First-principles data

AlGaSc2N4 (P4/mmm), +2.4% equibiaxial strain in (001), other strain components zero / DFT (r2SCAN) / elastic strain energy 17.71 meV per atom / ⟨σ∥⟩ (tension positive) 10.98 GPa
BeHgZnS3 (Imm2), +0.75% biaxial strain in the (100) plane / DFT (r2SCAN) / elastic strain energy 0.996 meV per atom / ⟨σ∥⟩ (tension positive) 1.083 GPa
Co3Si (Pm-3m), -0.75% isotropic strain within the (111) plane / SevenNet-l3i5 (machine-learned potential) / elastic strain energy 1.446 meV per atom / ⟨σ∥⟩ (tension positive) -2.973 GPa
HfSrO3 (Cmcm), +3% isotropic strain within the (010) plane / DFT (PBEsol) / elastic strain energy 22.01 meV per atom / ⟨σ∥⟩ (tension positive) 8.671 GPa
NbHfZrN3 (P3m1), -0.75% isotropic strain within the (0001) plane / PET-OMat-S (machine-learned potential) / elastic strain energy 1.296 meV per atom / ⟨σ∥⟩ (tension positive) -2.337 GPa
BiAlO3 (C2/m), +1% isotropic strain within the (001) plane / DFT (r2SCAN) / elastic strain energy 1.276 meV per atom / ⟨σ∥⟩ (tension positive) 1.687 GPa
Al2GaIn3N6 (P3m1), +2.4% isotropic strain within the (0001) plane / DFT (PBEsol) / elastic strain energy 13.70 meV per atom / ⟨σ∥⟩ (tension positive) 6.751 GPa
ordered Mg0.75Zn0.25O (P-6m2), +1% [11-20] uniaxial strain / DFT (PBEsol) / elastic strain energy 0.294 meV per atom / uniaxial stress σ (positive in tension) 0.914 GPa
Cd5S3Se2 (I-4m2), -2% uniaxial strain along [001] / SevenNet-l3i5 (machine-learned potential) / elastic strain energy 0.803 meV per atom / uniaxial stress σ (positive in tension) -0.448 GPa
antimonselite (Sb2Se3), -2% isotropic strain within the (010) plane / HSE06+D3 (remark: doubtful) / elastic strain energy 2.994 meV per atom
Ca2SrBaP2O (I4mm), +1% strain along [001], no Poisson relaxation / TM / elastic strain energy 0.621 meV per atom / uniaxial stress σ (positive in tension) 0.985 GPa
Ga5PAs3Sb (R3m), +1.5% uniaxial strain along [11-20] / DFT (PBEsol) / elastic strain energy 1.330 meV per atom / uniaxial stress σ (positive in tension) 1.382 GPa
w-InN, +5.4% shear deformation between [1-100] and [11-20] / GFN1-xTB (tight binding) / elastic strain energy 4.876 meV per atom / τ 1.664 GPa
In2HgSrGe (I4mm), -2.4% equibiaxial strain in (110), other strain components zero / PET-MAD-S 1.6 (machine-learned potential) / elastic strain energy 10.62 meV per atom / ⟨σ∥⟩ (tension positive) -2.911 GPa
MoCrLa2O8 (C2), +3% [001] uniaxial strain / hybrid DFT (HSE06) (remark: doubtful) / elastic strain energy 2.753 meV per atom / uniaxial stress σ (positive in tension) 2.404 GPa
Al4Ga4TeSe7 (P3m1), +2% [11-20] uniaxial strain / r2SCAN+D3(BJ) / elastic strain energy 2.749 meV per atom / uniaxial stress σ (positive in tension) 1.703 GPa
ordered Sr0.75Ca0.25Br2 (I4/mmm), -1.5% [001] uniaxial strain / r2SCAN+rVV10 / elastic strain energy 1.519 meV per atom / uniaxial stress σ (positive in tension) -1.019 GPa
Sn2Pb3S4Se (R3m), +0.8% isotropic strain within the (0001) plane / DFT (r2SCAN) / elastic strain energy 0.580 meV per atom / ⟨σ∥⟩ (tension positive) 0.537 GPa
AlGa3As2Sb2 (P3m1), -1% isotropic strain within the (11-20) plane / PET-MAD-S 1.6 (machine-learned potential) / elastic strain energy 2.037 meV per atom / ⟨σ∥⟩ (tension positive) -1.280 GPa
L12 Pt3V, +2% [111] uniaxial strain / PET-OMat-S (machine-learned potential) / elastic strain energy 5.553 meV per atom / uniaxial stress σ (positive in tension) 5.993 GPa
α-Li2O, +1.5% [001] uniaxial strain / rigid-ion Morse (force field) / elastic strain energy 0.637 meV per atom / uniaxial stress σ (positive in tension) 1.679 GPa
Cd2Hg3STe4 (Cm), -2.4% uniaxial strain along [010], other dimensions held / DFT (PBEsol) / elastic strain energy 4.034 meV per atom / uniaxial stress σ (positive in tension) -1.688 GPa
Mn6V3NbTa2 (Cmmm), +3% isotropic strain within the (010) plane / PET-OMat-S (machine-learned potential) / elastic strain energy 23.19 meV per atom / ⟨σ∥⟩ (tension positive) 8.950 GPa
Pb3ZnSTe2Se (Pm), +1.2% uniaxial strain along [001] / DFT (PBEsol) / elastic strain energy 0.381 meV per atom / uniaxial stress σ (positive in tension) 0.341 GPa
Al2SiS (I-42d), +1% [100] uniaxial strain / DFT (r2SCAN) / elastic strain energy 0.431 meV per atom / uniaxial stress σ (positive in tension) 0.665 GPa
LaNiCuGa (R3m), +3% uniaxial strain along [1-100] / MACE-MPA-0 (machine-learned potential) / elastic strain energy 4.506 meV per atom / uniaxial stress σ (positive in tension) 2.444 GPa
SnCaS2 (P4/mmm), +3% isotropic strain within the (001) plane / r2SCAN+rVV10 / elastic strain energy 18.96 meV per atom / ⟨σ∥⟩ (tension positive) 3.973 GPa
ZrRuFeSn (F-43m), +0.8% uniaxial strain along [110] / DFT (r2SCAN) / elastic strain energy 0.873 meV per atom / uniaxial stress σ (positive in tension) 2.194 GPa
BaAg2TiF8 (P2/m), +1.5% biaxial strain in the (100) plane, other dimensions held / DFT (r2SCAN) / elastic strain energy 2.415 meV per atom / ⟨σ∥⟩ (tension positive) 1.563 GPa
SiO2 (C2), -1.6% isotropic strain within the (010) plane / DFT (r2SCAN) / elastic strain energy 1.969 meV per atom / ⟨σ∥⟩ (tension positive) -1.316 GPa
BSeCl (Amm2), +1% [010] uniaxial strain / r2SCAN+rVV10 / elastic strain energy 0.067 meV per atom / uniaxial stress σ (positive in tension) 0.160 GPa
SnTi2Sr3O9 (P-3m1), -3.6% strain along [11-20], no Poisson relaxation / DFT (PBEsol) / elastic strain energy 16.75 meV per atom / uniaxial stress σ (positive in tension) -12.56 GPa